{"formula": "AgCdInS3", "sg": "Cm", "case": "(010) surface, 6.1 Å film", "xc": "DFT-LDA", "E_vac − E_VBM [eV]": 5.9}
{"formula": "CaHfS3 (calcium hafnium sulfide)", "sg": "Pnma, no. 62", "case": "(100) surface plane, film 13.9 angstroms in thickness", "xc": "HSE06 hybrid DFT", "E_vac − E_VBM [eV]": 6.8}
{"formula": "ullmannite-type IrSbS", "case": "(001) surface plane, film 6.0 angstroms in thickness", "xc": "TASK", "E_vac − E_VBM [eV]": 4.9}
{"formula": "perovskite bismuth indate", "sg": "Pna2_1, no. 33", "case": "(010) surface plane, film 5.6 angstroms in thickness", "xc": "HSE06 hybrid DFT", "E_vac − E_VBM [eV]": 6.0}
{"formula": "ZnWO4 (zinc tungstate)", "sg": "P2_1/c, no. 14", "case": "(001) surface plane, film 7.7 angstroms in thickness", "xc": "r2SCAN+rVV10", "E_vac − E_VBM [eV]": 7.4}
{"formula": "GeSi2", "sg": "Pmna, no. 53", "case": "(001) surface plane, 5.5 Å thick hydrogen-passivated film", "xc": "r2SCAN meta-GGA", "E_vac − E_VBM [eV]": 5.3}
{"formula": "SrHOCl", "sg": "P6_3mc, no. 186", "case": "(11-20) surface plane, film 10.3 angstroms in thickness", "xc": "AM05", "E_vac − E_VBM [eV]": 5.5}
{"formula": "SrPdTe", "sg": "I4_1md, no. 109", "case": "(110) surface plane, film 4.7 angstroms in thickness", "xc": "DFT (PBEsol)", "E_vac − E_VBM [eV]": 3.8}